First-principles data

With r²SCAN, we obtain for a Zn atom (bonded to 4 O at 1.94 to 2.05 Å) in amorphous InGaZnO4 (defect-free, quenched sample 1) (remark: such values missed their lab check; a learned potential made the glass) a ⁶⁷Zn C_Q of -17.5 MHz and a quadrupolar asymmetry parameter ηQ of 0.81.